crystal, system, functional, remark, result
Nb in hcp Ru at the symmetric tilt grain boundary with boundary plane (11-23) and rotation axis [1-100], "one solute per 0.83 nm² of GB, occupying the most loosely packed Ru site", r2SCAN meta-GGA, this method missed its lab check, segregation energy relative to a substitutional site in bulk Ru (negative = favorable segregation) -0.90 eV
α-cristobalite SiO2(101) slab bearing 4.9 single silanols (≡Si-OH) per square nanometer of surface, "band of the Si-O stretch of OH bonded to Si (the higher in wavenumber of 2 such; one mode per cell) at the reacting site after the step Mg-O-H* + Hf(NMe2)4 → Mg-O-Hf(NMe2)3* + HNMe2 (earlier: MgCp2 binds at O-H and loses Cp as CpH, then H2O replaces the grafted group's Cp with OH, releasing CpH), computational cell 1.6 nm² in area", rev-vdW-DF2, such values missed their lab check in r2SCAN+rVV10; the product may have lower forms, harm. freq. 962 1/cm